Simulation summary

At the BLYP level, LiAuS (space group P63/mmc) shows a lowest optical phonon at the zone centre (negative if imaginary) of -135.7 cm⁻¹. According to DFT (LDA), ordered Ga₀.₅Al₀.₅As (space group P3m1) has a lowest optical phonon at the zone centre (negative if imaginary) of 60.88 cm⁻¹. According to MACE-MPA-0 (machine-learned potential), CrIn₂O₄ (space group Fd3̄m) (remark: not the ground state) has a lowest optical phonon at the zone centre (negative if imaginary) of 71.55 cm⁻¹. According to PET-OMat-S (machine-learned potential), AgK₅Se₃ (space group P6̄2m) has a lowest optical phonon at the zone centre (negative if imaginary) of 24.28 cm⁻¹. At the PET-MAD-S 1.6 (machine-learned potential) level, AgCuSn2 (space group Pmm2) shows a lowest optical phonon at the zone centre (negative if imaginary) of 31.29 cm⁻¹. According to WC, O₃PbZr (space group P4mm) (cell parameters taken from PbTiO₃) has a lowest optical phonon at the zone centre (negative if imaginary) of 70.09 cm⁻¹. At the DFT-r2SCAN level, hcp Al (biaxially strained by -0.5% in the (0001) plane) shows a lowest optical phonon at the zone centre (negative if imaginary) of 160.5 cm⁻¹. At the DFT-PBE level, ordered Sn₀.₂₅Si₀.₂₅Ge₀.₅ (space group P3m1) (under uniaxial strain of -2.4% in the [112̄0] direction) shows a lowest optical phonon at the zone centre (negative if imaginary) of 40.55 cm⁻¹.